Calculated properties

| Compound | Symmetry | Theory | Remark | Result |
|---|---|---|---|---|
| Hf3Zr5N8 | P3m1 | DFT-LDA | doubtful: it includes the strain energy of another functional's geometry | heat of formation -2.2 eV/atom |
| Sc2Co2GeSi | P4mm | r2SCAN meta-GGA | - | incompressibility 124 GPa |